Simulation summary

- NbOBr2 (space group C2): rev-vdW-DF2 calculated band gap 0.77 eV